compound  symmetry  system  theory  remark  result
strontium tantalum ruthenium oxide (Sr₂TaRuO₆)  Fm-3m, no. 225  bismuth substituting for tantalum, 1 of 4 replaced  PBEsol  doubtful: the cell isn't fully relaxed  D(E) averaged from about 0.4 eV below to about 0.4 eV above E_F 0.328 states/eV per atom; degree of spin polarisation around E_F -53.83 %; net magnetic moment of the simulation cell (spin only) 5.771 μB; largest single-site spin moment (m_max) 1.131 μB
Sb₆S₄Se₂Te₃  Cm, no. 8  freestanding sheet, 1 ML  LDA  doubtful  conduction band minimum below the vacuum level 4.7 eV
Sr2Zr2Sb2OF2  I4/mmm  (100) surface, 4.3 Å film  HSE06  -  conduction band minimum below the vacuum level 2.9 eV
Ba-Ga-Al compound Ba₃Ga₂Al₃  P6₃/mmc, no. 194  potassium substituting for barium (14-fold site), 1 of 12 replaced  r²SCAN  -  cell parameter a 5.951 Å; lattice parameter c 14.69 Å; average of the 14 shortest interatomic distances from the doping site 3.568 Å; lattice volume change on a per-atom basis -0.066 %
magnesium tantalum titanium nitride (Mg₄Ta₃TiN₈)  R-3m, no. 166  -  HSE12s  -  D(E) averaged from about 0.4 eV below to about 0.4 eV above E_F 0.219 states/eV per atom
magnesium vanadium oxide (Mg₅VO₆)  C2/m, no. 12  -  PBEsol  doubtful  hole effective mass m_h* harmonically averaged over directions 4.815 m_e
Zr₄CN₃  P4/mmm, no. 123  (110) surface, 11.5 Å slab  PBEsol  -  work function 2.6 eV
magnesium metavanadate (MgV₂O₆)  C2/m, no. 12  hydrogen substituting for oxygen (2-fold site), 1 of 36 replaced  PBEsol  doubtful: this method may have relaxed the cell to another structure than the given one  substitution energy E_sub 3.8 eV